DFT results

We ran rev-vdW-DF2 on CN on the mixed aluminum/scandium-terminated Al3Sc (111) surface (remark: the surface itself rearranges) and found that its shortest interfacial C–Al bond, adsorbate C to surface Al is 2.00 angstrom, its shortest interfacial C–Sc bond, adsorbate C to surface Sc is 2.21 angstrom, its shortest interfacial N–Al bond, adsorbate N to surface Al is 1.95 angstrom, its shortest interfacial N–Sc bond, adsorbate N to surface Sc is 2.17 angstrom and its carbon–nitrogen bond length in the adsorbate is 1.39 angstrom.

We ran rev-vdW-DF2 on surface-bound HCN on aluminum-terminated RuAl(100) and found that its shortest interfacial C–Al bond, adsorbate C to surface Al is 1.99 angstrom, its shortest interfacial C–Ru bond, adsorbate C to surface Ru is 2.33 angstrom, its shortest interfacial H–Al bond, adsorbate H to surface Al is 2.01 angstrom, its shortest interfacial N–Al bond, adsorbate N to surface Al is 1.92 angstrom, its shortest interfacial N–Ru bond, adsorbate N to surface Ru is 2.29 angstrom and its carbon–hydrogen bond length in the adsorbate is 1.14 angstrom.

We ran rev-vdW-DF2 on CH2NCH on Al-terminated θ-CuAl2(001) and found that its shortest interfacial C–Al bond, adsorbate C to surface Al is 2.04 angstrom, its shortest interfacial N–Al bond, adsorbate N to surface Al is 2.00 angstrom, its maximum C–H bond distance in the adsorbate is 1.10 angstrom and its maximum C–N bond distance in the adsorbate is 1.43 angstrom.

We ran rev-vdW-DF2 on surface-bound CHCHCC on aluminum-terminated Al3Ta(110) and found that its shortest interfacial C–Al bond, adsorbate C to surface Al is 1.96 angstrom, its shortest interfacial C–Ta bond, adsorbate C to surface Ta is 2.32 angstrom, its largest C-C bond length inside the adsorbate is 1.43 angstrom and its maximum C–H bond distance in the adsorbate is 1.10 angstrom.

When ring-C6 adsorbed on Al-terminated γ-TiAl(110) (ring-C6: a ring of bare carbon atoms) is calculated with rev-vdW-DF2 (remark: the surface itself rearranges), the shortest interfacial C–Al bond, adsorbate C to surface Al is 1.94 angstrom, the shortest interfacial C–Ti bond, adsorbate C to surface Ti is 2.17 angstrom and the largest C-C bond length inside the adsorbate is 1.49 angstrom.

When CH2NH2 adsorbed on Al-terminated Al3Ti(110) is calculated with rev-vdW-DF2, the shortest interfacial C–Al bond, adsorbate C to surface Al is 2.05 angstrom, the shortest interfacial N–Al bond, adsorbate N to surface Al is 2.03 angstrom, the carbon–hydrogen bond length in the adsorbate is 1.10 angstrom, the carbon–nitrogen bond length in the adsorbate is 1.51 angstrom and the nitrogen–hydrogen bond length in the adsorbate is 1.03 angstrom.

We ran rev-vdW-DF2 on CH2CCHCC on the mixed aluminum/rhodium-terminated RhAl (110) surface and found that its shortest interfacial C–Al bond, adsorbate C to surface Al is 1.99 angstrom, its shortest interfacial C–Rh bond, adsorbate C to surface Rh is 2.11 angstrom, its largest C-C bond length inside the adsorbate is 1.47 angstrom and its maximum C–H bond distance in the adsorbate is 1.10 angstrom.